Computed values

1. CoSi (Fm3̄m, cubic): GGA-PBEsol electronic DOS in a window of about ±0.2 eV centered on the Fermi energy 0.717 states/eV per atom, average vF 4.451 10⁵ m/s, ΔE (vs. P213 phase) 760.8 meV per atom
2. O₃SnSr (P4/mbm, tetragonal), -2.25% biaxial strain in the (001) plane, other dimensions held: GGA-PBE mean distance to the closest neighbouring atom 2.159 angstrom, shortest center-to-vertex distance in the Sr coordination polyhedron 2.581 angstrom, maximum distance from Sr to its first-shell neighbors 2.808 angstrom
3. ordered PtGe₀.₅Si₀.₅ (Pmc2₁, orthorhombic): MACE-MPA-0 (machine-learned potential) softest optical mode frequency at q = 0 (negative if unstable) 16.68 cm⁻¹
4. CuF₆FeLi (P4₂nm, tetragonal): PBE+U net magnetic moment μ 0.44 Bohr magnetons per atom
5. GeSeSnTe (R3m, rhombohedral), +2% uniaxial strain along [0001]: MACE-MPA-0 (machine-learned potential) mean atomic volume 28.9 Å³/atom
6. Bi₂GeSb₂Te₇ (P3m1, trigonal), +1% biaxial strain in the (0001) plane: rev-vdW-DF2 (remark: doubtful: the gap is so narrow that the bands may be inverted) electron band mass 0.11 m_0
7. O₁₀PdPtSe₄ (P1̄, triclinic): rVV10 formation energy -0.71 eV atom⁻¹
8. CaSi₂Zr (Amm2, orthorhombic): GGA-PBEsol calculated bandgap 0.00 eV